{"formula": "GeOF2", "sg": "Pnna", "xc": "r2SCAN+rVV10", "elastic shear modulus [GPa]": 9.3, "E-modulus [GPa]": 20.8, "ν": 0.12, "mass density [g/cm^3]": 3.70, "bulk modulus B [GPa]": 8.8, "A^U": 0.70}
{"formula": "MgCu2Al", "sg": "#194", "xc": "DFT-r2SCAN", "E_f [eV/atom]": -0.19}
{"formula": "PaSiB", "sg": "#187", "xc": "DFT-r2SCAN", "electric field gradient (EFG) Vzz at silicon nuclei [×10²¹ V/m²]": -1.96, "asymmetry parameter η of the Si EFG tensor": 0.00, "electric field gradient (EFG) Vzz at boron nuclei [×10²¹ V/m²]": -0.19, "asymmetry parameter η of the B EFG tensor": 0.00, "B quadrupolar coupling magnitude [MHz]": 0.182, "highest B NQR frequency [MHz]": 0.091}
{"formula": "Cs3KHg2H8", "sg": "#164", "xc": "DFT-r2SCAN", "electron mass m* in the basal (ab) plane [mₑ]": 0.33, "electron effective mass along c [mₑ]": 1.6}